Calculated properties

| formula | space group | method | ρλ along the worst axis [×10⁻¹⁶ Ω m²] |
|---|---|---|---|
| MgPd<sub>2</sub>Al<sub>3</sub> | P6/mmm, #191 | r2SCAN | 27.4 |
| NbS2 | R-3m | r2SCAN+rVV10 | 114 |